Computed values

An O atom (neighbours Ga at 1.90 Å (which has 3 O), Zn at 2.03 Å (4 O), In at 2.18 Å (6 O), In at 2.64 Å (6 O); 2.86 Å from the defect) at an O vacancy (charge +1; the missing O was bonded to 1 Ga and 2 Zn; nearest metals Ga at 1.7 Å, Zn at 2.1 Å, Zn at 2.4 Å, Ga at 3.2 Å and Ga at 3.4 Å) in amorphous-phase InGaZnO4 was studied in DFT (r2SCAN) (remark: not checked against measurements; a learned potential made the glass; it may ionize in a larger cell; this form is never the stable one in HSE06), where its isotropic ¹⁷O hyperfine coupling equals -94.0 MHz, its principal ¹⁷O hyperfine value (smallest in size) equals -86.0 MHz, its principal ¹⁷O hyperfine value (middle in size) equals -86.0 MHz and its principal ¹⁷O hyperfine value (largest in size) equals -111 MHz.